Mg₂Cd₃ZnS₆ [P2/m, No. 10] was studied in r²SCAN, where its crystal density equals 4.622 g/cm^3, its mean distance to the closest neighbouring atom equals 2.542 Å, its a-axis length equals 6.574 Å, its b lattice parameter equals 3.780 Å, its c-axis lattice parameter equals 9.304 Å and its conventional-cell β equals 90.48 degrees. Within GGA-PBEsol, Ta₄RuCo₇ [P2/m, No. 10] is found to have a minimum first-shell distance around Co of 2.338 Å and a maximum first-shell Co–neighbour separation r_max of 2.857 Å. TaCu3 [Fm-3m] was studied in PET-OMAD-S (machine-learned potential) (remark: without LO-TO splitting), where its highest phonon wavenumber at q = 0 (without LO–TO splitting) equals 219 cm⁻¹. Within GGA-PBEsol, LaNiSb2 [P4/nmm] is found to have a formation enthalpy of -0.80 eV atom⁻¹. MgLa₂Te₄ [R-3m, No. 166] was studied in optPBE-vdW, where its volume per atom equals 36.8 Å³/atom. Within DFT-LDA, Si5GeP8 [Cc] is found to have an electron effective mass m* of 0.39 m₀. La₂Pt₃Hg₃ [Amm2, No. 38] ((001) in-plane biaxial strain of -2.4%) was studied in r²SCAN, where its DOS within ~0.2 eV of E_F equals 0.466 states/eV per atom, its E(ε) − E(0) equals 9.266 meV per atom and its avg. in-plane stress (+ = tension) equals -2.693 GPa. P₄SO₆ [P2₁/c, No. 14] (at p = 3 GPa) was studied in r2SCAN+D3(BJ), where its electron effective mass m* equals 1.17 m₀. CSe₂ (carbon diselenide) [P4₂/mnm, No. 136] was studied in rev-vdW-DF2 (remark: doubtful), where its orientationally averaged effective hole mass (harmonic average) equals 1.549 m₀. Cu₄ZrSnO₆ [Cm, No. 8] was studied in MACE-MPA-0 (machine-learned potential), where its G_Hill equals 21.32 GPa, its VRH Young's modulus equals 59.12 GPa, its Poisson's ratio from the Hill-averaged bulk and shear moduli equals 0.387, its polycrystalline longitudinal sound velocity equals 4.409 km s⁻¹, its transverse acoustic velocity v_T in polycrystalline form equals 1.897 km s⁻¹ and its Debye temperature (elastic) equals 270.8 K. Within PBEsol+DMFT, HfMnRhFe [P-42m, No. 111] is found to have a highest long-lived on-site d-electron moment in the paramagnetic (PM) phase of 3.589 μ_B and a maximum equal-time d-shell moment of 3.750 μ_B. In₄GaP₄Sb [Imm2, No. 44] was studied in GAM, where its G_Hill equals 32.00 GPa, its VRH Young's modulus equals 79.75 GPa, its Poisson's ratio from the Hill-averaged bulk and shear moduli equals 0.246, its Vickers hardness (empirical model) equals 4.833 GPa, its polycrystalline longitudinal sound velocity equals 4.484 km s⁻¹ and its transverse acoustic velocity v_T in polycrystalline form equals 2.603 km s⁻¹. RbCrTe₂O₈ [P-3, No. 147] was studied in PET-OMat-S (machine-learned potential), where its bulk modulus equals 19 GPa. Within HSE, Cd2Zn3STe4 [R3m] is found to have a calculated direct gap E_g,dir of 1.075 eV. Within GGA-PBEsol, Cu₂Au₂Sn [P3m1, No. 156] is found to have a formation enthalpy of -0.06 eV atom⁻¹. Within SevenNet-0 (machine-learned potential), In5N2P2Sb [R3m] is found to have a volume per atom of 23.3 Å³/atom.